First-principles data

| Crystal | Space group | Case | Theory | Remark | ⁶⁹Ga quadrupole coupling constant [MHz] | Voronoi spin population of the atom [electrons] |
|---|---|---|---|---|---|---|
| beta-Ga2O3 | C2/m | K on Ga's site, charge -1, spin 1/2, on the Ga site with 6 O at a mean 2.00 Å, about C1 symmetry, nucleus: Ga with 6 O at 1.94 to 2.08 Å, 4.13 Å from the atom with the most spin | r²SCAN on HSE06 geometries | this charge is never the stable one | 10.7 | 0.001 |
| wurtzite GaN | P63mc, No. 186 | Ir atom occupying a Ga lattice site, charge -1, spin 3/2, about C3v symmetry, nucleus: Ga with 4 N at 1.91 to 1.95 Å, 3.25 Å from the atom with the most spin, mean of 3 alike | r²SCAN on HSE06 geometries | - | -10.2 | 0.010 |